Ni4In3Bi3 in Pm | AM05 | N(E) within ~0.4 eV of EF 0.592 states/eV per atom
TiFe2Ir in F-43m, neutral vacancy on the titanium sublattice, supercell size: 32 atoms | EV93 | N(E) within ~0.4 eV of EF 0.579 states/eV per atom | spin polarization near the Fermi level -24.81 % | net magnetic moment of the simulation cell (spin only) 40.25 Bohr magnetons | highest spin magnetic moment among all atomic sites 2.871 Bohr magnetons
YScNb2Ge2 in P4mm, neutral scandium-on-yttrium antisite defect, supercell size: 24 atoms | r²SCAN | N(E) within ~0.4 eV of EF 0.746 states/eV per atom
La3YIn4 in P4/mmm, substitutional zinc impurity at the indium site (8-fold site), on 1 of 16 sublattice sites | PBEsol | N(E) within ~0.4 eV of EF 0.724 states/eV per atom
Sr2CoMoO6 in I4/m | r²SCAN (remark: not the ground state; doubtful: the run may have ended in a false, metastable or unconverged electronic or spin state) | N(E) within ~0.4 eV of EF 0.184 states/eV per atom | spin polarization near the Fermi level -97.00 %
Mo3Cr in Pm-3n | PBEsol | N(E) within ~0.4 eV of EF 0.771 states/eV per atom
RhPdIn2 in P4/mmm | LAK | N(E) within ~0.4 eV of EF 0.397 states/eV per atom
V4InAlC2 in P-6m2, neutral indium-on-aluminum antisite defect, supercell size: 32 atoms | r²SCAN | N(E) within ~0.4 eV of EF 0.601 states/eV per atom
Pd4Ag3Cu in C2/m, substitutional mercury impurity at the silver site (next to 4 Ag and 8 Pd), on 1 of 12 sublattice sites | r²SCAN | N(E) within ~0.4 eV of EF 0.503 states/eV per atom
AgBi3Te4 in I4/mmm | HISS | N(E) within ~0.4 eV of EF 0.396 states/eV per atom
Y3Pt2Zn9 in C2/m | r²SCAN | N(E) within ~0.4 eV of EF 0.438 states/eV per atom
Nb4Ir3Rh in Pmmm | SOGGA | N(E) within ~0.4 eV of EF 0.825 states/eV per atom
TaNbCoSi2 in Imm2 | r²SCAN | N(E) within ~0.4 eV of EF 0.566 states/eV per atom | modulus of rigidity (Hill average) 143.0 GPa | aggregate Young's modulus Y (VRH) 355.6 GPa | mixing energy relative to Nb2CoSi2 and Ta2CoSi2 in the Immm structure -1.184 meV atom⁻¹ | Voigt-Reuss-Hill Poisson ratio ν_VRH 0.244 | longitudinal sound velocity vl (polycrystalline) 6.743 km s⁻¹
Co2FeAl in Fm-3m, Ga substituting for Al, 1 in 8 | HSE06 | N(E) within ~0.4 eV of EF 0.434 states/eV per atom | spin polarization near the Fermi level -41.34 % | net magnetic moment of the simulation cell (spin only) 40.99 Bohr magnetons | highest spin magnetic moment among all atomic sites 3.168 Bohr magnetons
Sc3O in P6322, neutral nitrogen interstitial defect, supercell size: 24 atoms | r²SCAN | N(E) within ~0.4 eV of EF 1.044 states/eV per atom
Ge7Si4C in Cm, neutral hydrogen interstitial defect, supercell size: 36 atoms | GFN1-xTB (tight binding) | N(E) within ~0.4 eV of EF 0.208 states/eV per atom